Compound; Space group; Case; Method; Result
Lu5N4; R-3m; lattice parameters set to Sc5N4 values; optB88-vdW; mean density of states in a window of roughly ±0.2 eV centred on E_F 0.248 states/eV per atom
CuIn2SnBi; P3m1; -; MACE-MPA-0 (machine-learned potential); lowest zone-centre optic mode frequency (negative when imaginary) 46.36 cm-1
ZrCuGaAl; Pmmm; -; HSE06; "mean density of states in a window of roughly ±0.2 eV centred on E_F 0.268 states/eV per atom; mean Fermi speed 7.445 10⁵ m/s; G_H 74.76 GPa; Hill-averaged Young's modulus 184.5 GPa; Poisson's ratio (Hill) 0.234; longitudinal acoustic velocity (polycrystalline average) 5.792 km s⁻¹"
YRuZn2; I4/mmm; -; r2SCAN; resistivity ρ at 300 K 17.7 μΩ-cm